First-principles data

At the harmonic transition-state theory on optB88-vdW//rev-vdW-DF2 level, the reaction SiH2I2* → SiHI2* + H* on Si-terminated tetragonal MoSi2(112) precovered with 4.0 N(CH3)2 per nm² (1.24 nm² cell) (remark: the same calculation in rev-vdW-DF2 missed its lab check on clean surfaces' barriers; the surface itself rearranges) shows a log10 of the site-normalized backward rate constant in s⁻¹ at unit coverages, 300 °C of 3.8.

According to harmonic transition-state theory on RPBE//rev-vdW-DF2, the elementary step CH3CH2I* ⟶ CH2CH2I* + H* on an Ir(111) surface precovered with hexafluoroacetylacetonate at 1.9 nm⁻² (1.61 nm² cell, hfac: hexafluoroacetylacetonate) has a log10 of the site-normalized backward rate constant in s⁻¹ at unit coverages, 300 °C of 7.3.

At the harmonic transition-state theory on rev-vdW-DF2 level, HCOOH* → HCO* + OH* on Mo(321) precovered with 7.2 Cl atoms/nm² (simulation cell of 1.11 nm² in the surface plane) (remark: this method missed its lab check on clean surfaces' barriers) shows a log10 of the site-normalized backward rate constant in s⁻¹ at unit coverages, 300 °C of -4.8.

According to harmonic transition-state theory on r²SCAN+rVV10//rev-vdW-DF2, SiH4* scission to SiH3* + H* over Ni-terminated δ-phase Ni2Si (100) (lattice axes b < a < c) carrying 2.9 preadsorbed PF3 per nm² (simulation cell of 1.05 nm² in the surface plane) (remark: the same calculation in rev-vdW-DF2 missed its lab check on clean surfaces' barriers; the layer rearranges into a higher form than its reference, and a lower one may exist) has a log10 of the site-normalized backward rate constant in s⁻¹ at unit coverages, 300 °C of 10.5.